| crystal | symmetry | system | method | remark | result |
|---|---|---|---|---|---|
| Ta impurity at the coincidence-matched Rh(111)/bilayer-graphene heterointerface | - | most open Rh site, substitutional, solute density 1 per 0.81 nm², matching ratio 13:16 surface cells, θ = 13.9°, graphene strain of -1.6% and -1.6% | r2SCAN+rVV10 | not checked against measurements; an idealized interface, with no sites tried inside the graphene | segregation energy ΔE_seg from a bulk Rh substitutional site (negative if bound) 0.46 eV |
| a-InGaZnO (In:Ga:Zn = 5:1:6) | - | In atom (neighbours O at 2.09, 2.11, 2.25 and 2.26 Å; H at 1.82 Å; nearest metal Zn at 2.86 Å; 1.82 Å from the defect) at an O vacancy with one H 2.4 Å away (charge -1; as H on metal; the missing O was bonded to 1 In and 2 Zn; the metals nearest to the vacant site are Zn at 1.5 Å, Zn at 1.6 Å, In at 2.4 Å, Zn at 2.8 Å and Zn at 2.9 Å) | r2SCAN | such values missed their lab check, which had only other elements; a learned potential made the glass; it may ionize in a larger cell; metals trap two of the electrons, and in HSE06 such forms are almost never as stable as charge +1 | ¹¹⁵In quadrupolar coupling constant C_Q 289 MHz; EFG asymmetry parameter η 0.68 |
| A-type La2O3 | - | Al_La-Ge_La pair, q = -3 | r2SCAN | such values missed their lab check | initial-state chemical shift of the oxygen 1s binding energy, referenced to the perfect lattice, for the atom with the higher value of 2 distinct kinds lying 3.6 Å from the centre of the defect -0.42 eV; initial-state O 1s core-level binding-energy shift relative to the perfect crystal (single atom 3.7 Å from the defect center, lower value of the 2 inequivalent sites at that distance) -0.58 eV; initial-state chemical shift of the oxygen 1s binding energy, referenced to the perfect lattice, for the atom with the higher value of 2 distinct kinds lying 3.7 Å from the centre of the defect -0.10 eV; initial-state ΔBE(O 1s) vs. defect-free crystal (single atom at r = 4.1 Å from defect center) 0.25 eV; average change in oxygen 1s binding energy from its perfect-crystal value for 2 atoms 5.0 Å from the defect center (initial-state approximation) -0.53 eV |
| zinc-blende GaP | F-43m | O on P's site next to O on P's site, charge -2, C1 symmetry, local vibrational mode: the highest of 5, mainly a stretch of Ga-O | HSE06 at r2SCAN's lattice | the cell may be too small | harmonic wavenumber for a supercell of 64 lattice sites with single-k-point sampling 613 cm-1 |
| Hf0.5Zr0.5O2 + 12.5 at.% Y (cation basis), orthorhombic Pbca, antipolar, with 3.12% of O sites empty to balance the dopant charge | - | epitaxial constraint: polar phase (001), biaxial strain -2%, orientation of lowest energy for this phase, 1 SQS, Hf14Zr14Y4O62 | r2SCAN+rVV10 | - | volume per cation 33.88 Å³; average in-plane stress (positive = tensile, negative = compressive) -2.0 GPa |
| Mg diffusion along the coincidence interface of Cu(111) with C-terminated 3C-SiC(-1-1-1) | - | domain-matched at 13:9 surface unit cells, 13.9° twist, SiC carrying strains of -1.4% and -1.4% | PBEsol | the same calculation in r2SCAN missed its lab check; an idealized interface | migration energy of the Mg–vacancy pair on Cu sites along [-101] 1.02 eV; migration energy of the Mg–vacancy pair on Cu sites along [1-21] 1.02 eV |
| gas-phase reaction MoO2(acac)2 + cyclo[NHSiH2NHSiH2] → MoO(cyclo[NSiH2NHSiH2])(acac)2(OH) | - | second reactant: a molecular model of a silazane ring of two Si; surface modeled: silicon nitride; acac: acetylacetonate | PBE0-D3(BJ)//ωB97X-D3(BJ) | not checked against measurements; a structure keeps a stray imaginary mode | activation enthalpy ΔH‡ at 298 K for the singlet pathway from isolated reactants 116.8 kJ/mol |
| gaseous SnFI3 | - | name: fluorotriiodotin | binary-encounter-Bethe (BEB) theory on G0W0 levels//ωB97X-D3(BJ) | not checked against measurements | electron impact energy at maximum σ_ion 58 eV |